Calculations on a 2D slab of ordered Hf0.75Ti0.25Se2 (space group C2/m, no. 12) (1-layer) with r2SCAN+SOC (remark: doubtful: it includes the strain energy of another functional's geometry) yield a formation energy of -1.46 eV per atom. Calculations on CuPt-ordered GaAs0.5Sb0.5 (space group R3m, no. 160) with GGA-PBEsol yield a formation energy of -0.19 eV per atom. Calculations on full-Heusler NbFe2Al with GGA-PBE yield a formation energy of -0.40 eV per atom. With MACE-MPA-0 (machine-learned potential), we obtain for AlInN2 (space group R-3m) a formation energy of -0.38 eV per atom. Calculations on Ru3Ag (space group P4/mmm, no. 123) with GGA-PBEsol yield a formation energy of 0.36 eV per atom. With GGA-PBEsol, we obtain for Sc2Al5InO12 (space group R3, no. 146) a formation energy of -3.03 eV per atom. Calculations on TiNiGe2 (space group Pmn21, no. 31) with MACE-MPA-0 (machine-learned potential) yield a formation energy of -0.34 eV per atom. With LDA, we obtain for CdAl2Se4 (space group Fd-3m) a formation energy of -0.78 eV per atom. Calculations on Cd3HgZn2Te6 (space group P1, no. 1) with GGA-PBEsol yield a formation energy of -0.34 eV per atom. Calculations on PbPTe3 (space group R-3, no. 148) with LDA (remark: doubtful: it includes the strain energy of another functional's geometry) yield a formation energy of -0.02 eV per atom. With r2SCAN+rVV10, we obtain for TiNi2AuZn2 (space group P4mm, no. 99) (remark: doubtful: it includes the strain energy of another functional's geometry) a formation energy of -0.28 eV per atom. Calculations on BNbO4 (space group I41/amd, no. 141) with GGA-PBEsol yield a formation energy of -2.69 eV per atom. Calculations on Sr2CaF6 (space group P-3m1, no. 164) with LDA yield a formation energy of -4.19 eV per atom. Calculations on WMoGe2Si2 (space group C2/m, no. 12) with rev-vdW-DF2 (remark: doubtful: it includes the strain energy of another functional's geometry) yield a formation energy of -0.10 eV per atom. Calculations on AlCu (space group P-6m2) with r²SCAN yield a formation energy of -0.14 eV per atom. In experiments on AlCu (C2/m), the formation enthalpy is -9.8 kcal/mol (298 K). Calculations on TaNbW2As8 (space group Cm, no. 8) with GGA-PBEsol yield a formation energy of -0.34 eV per atom.